Calculated properties

compound  space group  system  functional  volume per atom [Å^3/atom]
Au2In3Sn  R-3m  R-3m order with 25% unlike pairs  r2SCAN  24.0